DFT results

Task: estimate the transition-state theory on rev-vdW-DF2//r2SCAN+rVV10 result for tetrakis(dimethylamido)hafnium adsorbed on a full inhibitor layer of CF3COOH (bound by CF3COOH + OH* → C2O2F3* + H2O; 3.4 per nm²), less one molecule per cell, on amorphous SiO2 with 4.1 OH per nm² (1.45 nm² cell, gas at 10 Pa) (remark: not checked against measurements; one patch of a glass that a learned potential made; the slab has a lower form; with estimated vibrations).
Answer: log10 of the equilibrium fractional coverage by the intact molecule, ignoring reactions (250 °C) -10.4

Q: What does transition-state theory on r2SCAN+rVV10 give for MoCl5 adsorbed on a full inhibitor layer of (dimethylamino)trimethylsilane (bound by SiMe3(NMe2) + H* → SiC3H9* + C2H7N; 2.0 per nm²) on β-Si3N4(0001) with 6.0 OH and 6.0 NH per nm² (1.50 nm² cell, gas at 10 Pa) (remark: not checked against measurements; the slab has a lower form; with estimated vibrations)?
A: The log10 of the equilibrium fractional coverage by the intact molecule, ignoring reactions (400 °C) is -10.2.